amorphous Ga-Zn-O with Ga:Zn = 2:1, O atom (neighbours Ga at 1.84 Å (which has 4 O), Ga at 1.85 Å (3 O), Zn at 2.04 Å (4 O); 4.84 Å from the defect) at an O vacancy holding one H (charge 0; as H on metal; the missing O was bonded to 2 Ga and 1 Zn; nearest metals Ga at 1.6 Å, Zn at 1.8 Å, Ga at 3.0 Å, Zn at 3.3 Å and Ga at 3.4 Å) / LAK on r²SCAN geometries (remark: not checked against measurements; a learned potential made the glass; this form is never the stable one in HSE06) / one-third of the trace of the ¹⁷O hyperfine tensor -48.4 MHz / ¹⁷O hyperfine principal value (smallest in magnitude) -33.8 MHz / principal ¹⁷O HFCC (middle in magnitude) -33.9 MHz / principal ¹⁷O HFCC (largest in magnitude) -77.5 MHz